Calculated properties

r2SCAN+rVV10 gives a free-standing (110) slab of tetragonal (P42/nmc) ZrO₂ with 12 cation layers (indices defined for lattice constants 3.6, 3.6, 5.2 Å, nothing adsorbed) (remark: not checked against measurements; it may have no barrier to the lower form; only metastable) an average surface M–O_2c bond length of 2.04 Å, an average Bader charge of 2-fold coordinated surface O of -1.27 e, an average surface M–O_3c bond length of 2.12 Å and an average Bader charge of 3-fold coordinated surface O of -1.34 e.
r2SCAN+rVV10 gives a freestanding nanosheet of polar Pmn2_1-phase HfO₂ with (011) faces and 3 cation layers (planes indexed in a 3.4 Å × 5.1 Å × 3.8 Å cell, no surface passivation, +/− faces refer to the polarization as cleaved) (remark: not checked against measurements; the film left that phase as it relaxed, and what it became depends on the search) a mean bond distance from O to its 2 nearest-neighbor cations at the surface the polarization points away from of 1.98 Å, a mean Bader charge qB of oxygen with 2 cation neighbours at the negatively polarised face of -1.22 e, a mean bond distance from O to its 3 nearest-neighbor cations at the surface the polarization points away from of 2.13 Å, a mean Bader charge qB of oxygen with 3 cation neighbours at the negatively polarised face of -1.33 e, a mean bond distance from O to its 4 nearest-neighbor cations at the surface the polarization points away from of 2.19 Å and a mean Bader charge qB of oxygen with 4 cation neighbours at the negatively polarised face of -1.35 e.
r2SCAN+rVV10 predicts that a free-standing (111) film of 5 cation layers cut from monoclinic (P21/c) Hf0.5Zr0.5O2 (Hf and Zr in alternate planes, with 1 H2O taken up on each face per 49 Å² cell) (remark: not checked against measurements; sensitive to the arrangement of H) has a mean d(M–O_2c) on the lower-E_vac face of 2.02 Å, an average Bader charge of O bonded to 2 cations at the surface with the lower vacuum level of -1.28 e, a mean d(M–O_3c) on the lower-E_vac face of 2.14 Å, an average Bader charge of O bonded to 3 cations at the surface with the lower vacuum level of -1.32 e, a mean d(M–O_4c) on the lower-E_vac face of 2.21 Å and an average Bader charge of O bonded to 4 cations at the surface with the lower vacuum level of -1.34 e.
r2SCAN+rVV10 predicts that a self-standing TiO₂(001) film of 7 cationic layers derived from the bulk brookite structure (indices defined for lattice constants 9.2, 5.4, 5.1 Å, nothing adsorbed) (remark: not checked against measurements) has an average surface M–O_2c bond length of 1.83 Å and an average Bader charge of 2-fold coordinated surface O of -1.12 e.